DFT results

PtN$_2$O$_2$ (R-3m, No. 166)
functional: CAM-B3LYP+SOC
computed band gap: 6.65 eV